First-principles data

A Ga atom (bonded to 4 O; 3.15 Å from the defect) at an O vacancy holding one H (charge -1; as H on metal; the missing O was bonded to 2 In and 1 Ga; nearest metals Ga at 1.8 Å, In at 2.2 Å, In at 2.5 Å, Ga at 3.2 Å and In at 3.5 Å) in InGaZnO4 in a low-density amorphous state at 5.24 g/cm³ was studied in LAK on r²SCAN geometries (remark: such values missed their lab check; a learned potential made the glass; metals trap two of the electrons, and in HSE06 such forms are almost never as stable as charge +1; includes a lasting rearrangement of the glass), where its ⁷¹Ga C_Q equals -17.1 MHz.